crystal  symmetry  theory  result
YNaSTe  R3m, no. 160  optB86b-vdW  cell volume per atom 27.3 Å^3/atom
ordered CaIn₂Si₁.₅Ge₀.₅  Cm, no. 8  PET-MAD-S 1.6 (machine-learned potential)  formation energy per atom -0.24 eV atom⁻¹